PBEsol gives an Au-on-Mg substitution in MgLu2S4 (I41/amd) (substituted fraction x = 1/4) (remark: doubtful) a lattice constant c of 10.94 Å.
PW91 predicts that Cd substituting for Ag in Mg2PdAg (Cmmm) (under +1.2% of biaxial strain in the (110) plane, 1 in 8) (remark: doubtful: it includes the strain energy of another functional's geometry) has a substitution energy of 0.17 eV.
As measured, InGaP2 (phase not stated) has a band gap of 1.83 eV (p-type layer in tandem cell). HSE06@PBE gives a (1 1 0)-oriented chalcopyrite InGaP2 surface (I-42d) (4.0 Å slab) a computed band gap of 2.50 eV.
PBEsol0 gives a (11-20)-oriented SiGe surface (P-6m2) (film thickness: 5.9 Å, termination: H) a computed smallest direct gap of 3.904 eV.